Simulation summary

PBEsol on r²SCAN+rVV10 geometries predicts that In/Sb co-substituted rutile TiO$_2$ (4 In and 4 Sb per 8 f.u., each replacing one Ti) (most favorable arrangement found, cell and ions relaxed, space group P-421m, axes referred to ideal rutile, a ≤ b) (remark: this method missed its lab check) has an optical relative permittivity parallel to a of 4.66, an ε$_∞$ along b of 4.66 and a high-frequency dielectric constant along c of 4.91. r²SCAN gives a free-standing 1.75 nm thick (11-20) film of WC [P-6m2] (12 atomic layers, 300 K, current along [0001]) (remark: not checked against measurements; magnetic here, unlike the bulk, perhaps spuriously; functionals differ widely on its moments) a G$_{ball}$/W of 7.84 G₀/nm, a ballistic Landauer conductance per cross-sectional area G/A of 0.347 ×10¹⁵ S/m², a ballistic conductance per unit area relative to bulk of 1.57, a σ/σ$_{bulk}$ (same constant τ) of 1.23 and a majority-spin fraction of the ballistic conductance of 62 %. r²SCAN + SOC + Boltzmann transport with a constant mean free path gives Zr5Pb3Te [P63/mcm] (r2SCAN structure) (remark: not checked against measurements) a transverse orbital magnetoresistance Δρ/ρ at Bλ = 100 T nm (averaged over three axes) of 3.2 %, a transverse orbital magnetoresistance Δρ/ρ at Bλ = 1000 T nm (averaged over three axes) of 120 %, a longitudinal orbital magnetoresistance Δρ/ρ at Bℓ = 100 T nm, averaged over three axes of 1.3 % and a longitudinal orbital magnetoresistance Δρ/ρ at Bℓ = 1000 T nm, averaged over three axes of 38 %. r²SCAN+rVV10 predicts that SiCl2 adsorbed on hydroxylated monoclinic HfO2(-111), with 2.3 terminal OH and 2.3 bridging OH per nm² (coverage 0.76 per nm², intact) (remark: at best metastable, as a reacted form is lower in r2SCAN+rVV10) has a Q$_{Bader}$(adsorbate), net of 0.08 e and a ΔE$_{vac}$ on adsorption of 0.73 eV.